Calculations on Hf1 Si8 Zr3 (space group Cm, monoclinic) with rSCAN (remark: doubtful: it includes the strain energy of another functional's geometry) yield an energy relative to the composition-weighted average of HfSi2 and ZrSi2 in their Cmcm forms of -0.031 meV atom⁻¹.